Computed values

amorphous Ga-Zn oxide (Ga:Zn = 1:1), Ga atom (bonded to 4 O at 1.81 to 1.95 Å) (the higher in coupling of 2 such), defect-free, quenched sample 5 by r2SCAN with semicore states (remark: such values missed their lab check; a learned potential made the glass) => C_Q(⁷¹Ga) 28.2 MHz
AlSb (space group F-43m) doped with 5.4×10²⁰ cm⁻³ Mg occupying 3.12% of the Al sublattice, regular array of uncharged dopant atoms, r2SCAN+rVV10-optimized cell of the undoped host, spin-orbit effects omitted by TASK on r2SCAN geometries (remark: the same calculation in HSE06 missed its lab check) => m*h,opt 0.427 mₑ, bare plasma frequency ωp 1.31 eV
amorphous Ga-Zn oxide (Ga:Zn = 1:5), O atom (of a hydroxyl; neighbours Zn at 2.05 Å (which has 4 O), Zn at 2.13 Å (4 O), Zn at 2.47 Å (5 O); H at 0.965 Å; 0.97 Å from the defect) at interstitial H (charge -1; as a hydroxyl; nearest metals Zn at 2.4 Å, Zn at 2.6 Å, Zn at 2.7 Å, Zn at 2.7 Å and Zn at 2.7 Å) by LAK ΔSCF on r2SCAN geometries (remark: a learned potential made the glass; metals trap two of the electrons, and in HSE06 such forms are almost never as stable as charge +1; includes a lasting rearrangement of the glass; without the cell's charged background, about 0.2 eV higher per unit of positive charge) => O 1s chemical shift in binding energy, referenced to the average of all O sites in the defect-free film 0.91 eV
magnesium-doped Hf0.5Zr0.5O2 in the polar Pca2_1 phase, Mg on 3.12% of cation sites with compensating V_O on 1.56% of O sites, ε = +3% (biaxial), (001) film, Zr16Hf15MgO63 SQS supercell, uniform P reversal, oxygen moving across the cation planes via a Pbcm structure by r2SCAN+rVV10 (remark: this method missed its lab check; real films switch at far lower fields) => ideal coercive field from the steepest point of the switching energy profile, forward 15.0 MV/cm, backward-switching intrinsic Ec, from the steepest gradient of the energy–polarization path 14.9 MV/cm
zircon (ZrSiO4), silicon vacancy defect, charge 0, spin 1, about C1 symmetry, nucleus: Zr with 8 O at 2.03 to 2.46 Å, 3.39 Å from the atom with the most spin by r2SCAN on HSE06 geometries (remark: a lower, rearranged state exists; the state is in doubt; the isotropic part is numerically unsure by about 3 MHz; the isotropic part lacks core polarization; in a test radical the isotropic part was over 25% off the all-electron value) => ⁹¹Zr isotropic hyperfine coupling constant -2.62 MHz
reaction Al(dmap)* → Al* + dmap* on Al-terminated Ni2Al3(10-11), dmap: 1-dimethylamino-2-propoxide by harmonic transition-state theory on r2SCAN+rVV10//rev-vdW-DF2 (remark: the same calculation in rev-vdW-DF2 missed its lab check on barriers; DFT didn't follow the whole path) => log10 kf(200 °C) in s⁻¹ 4.4, log10 kf(300 °C) in s⁻¹ 5.9, log10 kf(400 °C) in s⁻¹ 6.9, log10 of the reverse rate constant in s⁻¹ at 300 °C, per site at unit coverages 2.9
Si(110) with a full monolayer of H, one bound to each top Si atom, surface Si atom (bonded to 3 Si, and to Si of the adsorbate; level with the adsorbate-free surface's top heavy atom) beside the adsorbed product of the step Si-H* + SiH3(NiPr2) → Si-SiH3* + HNiPr2, surface coverage 0.80 nm⁻² by r2SCAN+rVV10 (remark: the product may have lower forms) => min. Si-Si bond distance 2.35 Å, Si-Si bond length (max) 2.36 Å, d(Si_surf–Si_ads) 2.35 Å
the gas-phase dissociation SeMePh → SeMe + Ph by ωB97M-V//ωB97X-D3(BJ) (remark: not checked against measurements) => bond dissociation energy D_0 3.11 eV